Ba3(PO4)2 [R-3m]
functional: r²SCAN+rVV10
bulk modulus: 87 GPa

Zr2Ni2Sn [P4/mbm]
functional: r2SCAN
bulk modulus: 146 GPa

Cr23C6 [Fm-3m]
functional: r2SCAN
bulk modulus: 76 GPa

orthorhombic IrGe [Pnma]
functional: PBEsol
bulk modulus: 193 GPa

6H-BaTcO3
functional: r2SCAN
bulk modulus: 141 GPa

LiSi2N3 [Cmc21]
functional: r2SCAN
bulk modulus: 169 GPa

rhombohedral potassium hexahydroxoplumbate(IV) (K2Pb(OH)6) [R-3]
functional: r²SCAN+rVV10
bulk modulus: 42 GPa

pyrite-type silicon diphosphide [Pa-3]
functional: r2SCAN
bulk modulus: 120 GPa
measured: SiP2 (phase not stated): bulk modulus 128.4 GPa (298 K)

monoclinic Y2MnFeO6 [P21/c]
functional: r²SCAN+U
bulk modulus: 179 GPa

cubic Ge3P4 [P-43m]
functional: r²SCAN+rVV10
bulk modulus: 66 GPa

cubic CaGd2O4 [Fd-3m]
functional: r2SCAN
bulk modulus: 114 GPa

monoclinic monocalcium aluminate (CaAl2O4) [P21/m]
functional: r2SCAN
bulk modulus: 169 GPa

monoclinic TiNb2C2 [C2/m]
functional: r2SCAN
bulk modulus: 213 GPa

La5Sn3 [P63/mcm]
functional: r2SCAN
bulk modulus: 48 GPa

orthorhombic AgGaTeSe [I212121]
functional: r2SCAN
bulk modulus: 50 GPa

cubic Ca3Ge [Pm-3m]
functional: r2SCAN
bulk modulus: 33 GPa

perovskite cesium calcium hydride [Pm-3m]
functional: r2SCAN
bulk modulus: 25 GPa

monoclinic KBiP2S6 [P21]
functional: r²SCAN+rVV10
bulk modulus: 23 GPa

monoclinic LiSc2O3 [C2/m]
functional: r2SCAN
bulk modulus: 151 GPa

hexagonal Gd2Fe2I [P63/mmc]
functional: r2SCAN
bulk modulus: 37 GPa

hexagonal AlZr4N3 [P63/mmc]
functional: r2SCAN
bulk modulus: 190 GPa

monoclinic CaLaO2(O2) [Cm]
functional: r²SCAN+rVV10
bulk modulus: 73 GPa

rhombohedral Sc3Fe8Al [R3m]
functional: r2SCAN
bulk modulus: 117 GPa

tetragonal yttrium oxytelluride (Y2O2Te) [I4/mmm]
functional: r²SCAN+rVV10
bulk modulus: 89 GPa